DFT results

intermetallic Rh<sub>4</sub>CuAg<sub>4</sub> (No. 44) by r²SCAN → density 11.12 g/cm³, ⟨d<sub>NN</sub>⟩ 2.690 angstrom, unit-cell edge length a 3.942 angstrom, cell parameter along the b axis 8.251 angstrom, lattice parameter c 8.328 angstrom, Cu–neighbour distance averaged over the 12 closest atoms 2.741 angstrom
SiGe<sub>3</sub>O<sub>8</sub> (No. 81) by HSE → density 3.196 g/cm³, ⟨d<sub>NN</sub>⟩ 1.686 angstrom, unit-cell edge length a 5.069 angstrom, lattice parameter c 7.564 angstrom, Si–neighbour distance averaged over the 4 closest atoms 1.621 angstrom, Ge–neighbour distance averaged over the 4 closest atoms 1.733 angstrom